DFT results

According to GGA-PBEsol, Cu_Au (next to 6 Al and 4 Au) in Al2Au3 (Pnma, orthorhombic) (1/24 substitution) has a substitution energy of 0.63 eV.
At the DFT-LDA level, Rb_Cs (10-fold site) in CsHP (P1, triclinic) (1/12 substitution) (remark: doubtful: it includes the strain energy of another functional's geometry) shows a substitution energy of 0.18 eV.